Computed values

r²SCAN run on RaZrP2O8 (C2/m) finished: nearest neighbours (P–O) = 1.51 Å, nearest neighbours (Zr–O) = 2.03 Å, nearest neighbours (Ra–O) = 2.92 Å